First-principles data

Au6Sn2Ge (C2/m) / r2SCAN / L* (CIELAB colour) 87 / a* value 1 / b* (CIELAB color) 3 / CIELAB chroma C* 3
triclinic C₁₄H₁₁BrClNO (P1̄) / r²SCAN+rVV10 / formation energy relative to the convex hull 256 meV/atom / E_coh per atom 5.05 eV/atom / density ρ 1.71 g cm⁻³
cubic Al₂CCoNb₃ (Fd3̄m) / r2SCAN / zz component of the Nb electric-field-gradient tensor in its principal axis system -10.1 ×10²¹ V/m² / Nb-site field-gradient asymmetry parameter 0.22 / size of the Nb NMR quadrupolar coupling C_Q 78.2 MHz / highest-frequency Nb NQR line 13.0 MHz / zz component of the Co electric-field-gradient tensor in its principal axis system -4.68 ×10²¹ V/m² / Co-site field-gradient asymmetry parameter 0.00
MgPt2Ag (P4/mmm) / r2SCAN (remark: metallic, and in good metals electrons carry most of the heat) / bulk/shear modulus ratio 2.53 / longitudinal sound velocity v_L 4.22 km/s / transverse speed of sound 2.15 km/s / mean sound velocity v_m 2.41 km/s / θ_Debye 286 K / minimal lattice thermal conductivity (k_min) 0.75 W/m·K
tetragonal FeGaNi₂ (P4/mmm) / r2SCAN / mean Bader charge on nickel atoms -0.32 e / mean Bader charge on iron atoms 0.39 e / mean Bader charge on gallium atoms 0.25 e
rhombohedral BiC₂LiO₆ (R3̄) / r2SCAN / in-plane (ab) electron effective mass 1.1 m_0 / electron effective mass along [001] 6.2 m_0
Pd3Au4Zn2 (C2/m) / r2SCAN / density of states at the Fermi level 0.30 per eV per atom
YAu2Sn (P63/mmc) / r2SCAN / mean imaginary part of the interband dielectric function from 800 to 2500 nm 33
Ge2ON2 (Cmc21) / r2SCAN / ⟨V_Bader⟩(Ge) 8.5 Å³ / ⟨V_Bader⟩(O) 15.7 Å³ / ⟨V_Bader⟩(N) 16.4 Å³
orthorhombic AuGa₃Sr₂ (Pmm2) / r2SCAN / elastic stiffness constant C44 37.3 GPa / elastic stiffness constant C55 25.7 GPa / elastic stiffness constant C66 30.2 GPa
hexagonal Ni₂YbZn₃ (P6/mmm) / r2SCAN / absorptive part of the interband relative permittivity at 0.5 eV 106 / absorptive part of the interband relative permittivity at 0.75 eV 58 / absorptive part of the interband relative permittivity at 1 eV 37 / absorptive part of the interband relative permittivity at 1.25 eV 20 / absorptive part of the interband relative permittivity at 1.5 eV 14 / absorptive part of the interband relative permittivity at 2 eV 12
hexagonal Ag₂LaSn (P6₃/mmc) / r2SCAN / formation energy per atom -0.43 eV/atom
rhombohedral AgCl₆Na₂Sn (R3) / r²SCAN+rVV10 / ⟨V_Bader⟩(Na) 9.4 Å³ / ⟨V_Bader⟩(Ag) 18.6 Å³ / ⟨V_Bader⟩(Sn) 17.1 Å³ / ⟨V_Bader⟩(Cl) 31.9 Å³
hexagonal LaPdSi (P6₃/mmc) / r2SCAN / incompressibility 96 GPa
tetragonal HfMoPtZr (P4mm) / r2SCAN / formation energy per atom -0.65 eV/atom
rhombohedral Bi₂MgO₆Pb (R3) / r2SCAN / formation energy per atom -1.51 eV/atom
orthorhombic Pd₂PtSn₂ (Cmc2₁) / r2SCAN / formation energy per atom -0.48 eV/atom
monoclinic BiNpRb₂Se₄ (P2/m) / r²SCAN+rVV10 / closest Np–Se contact distance 2.96 Å / closest Bi–Se contact distance 2.97 Å / closest Rb–Se contact distance 3.41 Å
hexagonal NiRh₂Zn₃Zr₃ (P6̄2m) / r2SCAN / ⟨V_Bader⟩(Zr) 14.0 Å³ / ⟨V_Bader⟩(Ni) 15.5 Å³ / ⟨V_Bader⟩(Rh) 21.9 Å³ / ⟨V_Bader⟩(Zn) 15.2 Å³
rhombohedral P₂Pb₂Yb (R3̄m) / r²SCAN+rVV10 / absorptive part of the interband relative permittivity at 3 eV 14 / absorptive part of the interband relative permittivity at 5 eV 11
tetragonal Cu₂MnS₄Zr (I4̄2m) / r2SCAN / elastic stiffness constant C11 88.5 GPa / elastic stiffness constant C12 68.7 GPa / elastic stiffness constant C13 64.2 GPa / elastic stiffness constant C33 91.5 GPa / elastic stiffness constant C44 18.3 GPa / elastic stiffness constant C66 28.8 GPa
orthorhombic Ga₂IrO₆ (Pnnm) / HSE06 / theoretical energy band gap 0.65 eV
monoclinic Cu₂H₆MgSr (C2/c) / r2SCAN / closest Cu–H contact distance 1.60 Å / closest Mg–H contact distance 1.92 Å / closest Sr–H contact distance 2.46 Å
monoclinic Ca₂Li₄MgN₆Si₂ (C2/m) / r2SCAN / m_e* 0.77 m_0